First-principles data

Crystal; Space group; Case; measured; Method; Remark; Result
Ag2AlGaSSe3; P1; -; -; PBEsol; -; ΔHf -0.53 eV atom⁻¹
gallium niobium oxide GaNbO4; I-4; +2% strain applied along the [110] axis; -; GW (G0W0@HSE06); -; calculated VBM–CBM gap 7.55 eV
magnesium cadmium zinc telluride MgCdZn3Te5; R3m; -; -; LDA; doubtful: it includes the strain energy of another functional's geometry; ΔHf -0.44 eV atom⁻¹
platinum aluminum germanide PtAl6Ge2; P-62m; -; -; OFR2; -; ΔHf -0.25 eV atom⁻¹
Cd2Hg2SeTe3; R3m; -; -; PET-OMAD-S (machine-learned potential); -; ΔHf -0.27 eV atom⁻¹
Fe5In; P-3m1; -; -; PBEsol; without LO-TO splitting; highest phonon wavenumber at q = 0 (without LO–TO splitting) 300 cm^-1
intermetallic HfTi2Os3Al6; Imm2; -; -; MS2; -; calculated VBM–CBM gap 0.15 eV
ZrIr2Ni; P4/mmm; -; -; PBEsol; -; ΔHf -0.62 eV atom⁻¹
SrMoO4; Cmcm; -; SrMoO4 (I41/a): formation enthalpy -370 kcal/mol (298 K); PBEsol; -; ΔHf -2.55 eV atom⁻¹
GaAl2As3; P3m1; -; -; GFN1-xTB (tight binding); -; volume 22.4 Å³ per atom
AlAsC2Ti4; P-6m2; -; -; r²SCAN; -; ρ(300 K) 33.7 μΩ·cm
C49 Si2Zr; -; -1% (001) biaxial strain; -; PBEsol; -; "electronic density of states near the Fermi level (within about 0.2 eV) 0.209 states/eV per atom; strain-induced change in total energy 2.639 meV per atom; mean in-plane stress σ∥ (positive = tensile) -2.628 GPa"
intermetallic CaZnGa3; I-4m2; -; -; LDA; -; ΔHf -0.43 eV atom⁻¹
InAl3AsSb3; Cm; +2% biaxial strain in the (001) plane; -; M06; -; calculated VBM–CBM gap 1.27 eV
SSeSn2Te2; Pm; -; -; optB88-vdW; -; ΔHf -0.18 eV atom⁻¹
CaF2; Pnma; -; CaF2 (Fm-3m): formation enthalpy -290.3 kcal/mol; AM05; doubtful: it includes the strain energy of another functional's geometry; ΔHf -3.83 eV atom⁻¹
hafnium palladium germanide HfPdGe; F-43m; -; -; PBEsol; -; "lowest zone-center optical phonon frequency (negative if imaginary) 172.4 cm^-1; average ε∞ 18.53; polarization-averaged long-wavelength refractive index 4.305; birefringence n∥ − n⊥ relative to the optic axis 0.000"
ordered In0.25Al0.75N; Amm2; -; -; BEEF-vdW; -; volume 12.0 Å³ per atom
yttrium palladium germanide YPd2Ge2; I4/mmm; +0.5% strain applied along the [100] axis; -; HSE06; -; "electronic density of states near the Fermi level (within about 0.2 eV) 0.362 states/eV per atom; strain-induced change in total energy 0.130 meV per atom; tension-positive uniaxial stress 0.661 GPa"
NaAlAsH; P63mc; +2% uniaxial strain along [11-20], other dimensions held; -; r²SCAN; -; "average nearest-neighbour interatomic distance 2.057 Å; minimum first-shell coordination distance d_min of Al 1.657 Å; largest Al–ligand distance in the first coordination shell 1.657 Å"
intermetallic CoCu5; P4/mmm; +0.75% strain applied along the [001] axis; -; TASK; -; net magnetic moment μ 0.32 μ_B/atom
CPTi2; P6_3/mmc; -; -; MACE-MPA-0 (machine-learned potential); -; ΔHf -1.04 eV atom⁻¹
Cd3Zn4S6Se; R3m; -; -; optB88-vdW; doubtful: it includes the strain energy of another functional's geometry; ΔHf -0.80 eV atom⁻¹
rubidium gold carbide RbAuC2; P4/mmm; -3% strain applied along the [001] axis; -; WC; -; volume 25.0 Å³ per atom